Calculated properties

CH$_{2}$CH$_{2}$CHCHCH ring adsorbed on Mo(321)
functional: rev-vdW-DF2
d$_{min}$(C–Mo), adsorbate C to surface Mo: 2.21 Å
d$_{max}$(C-C) within the adsorbate: 1.56 Å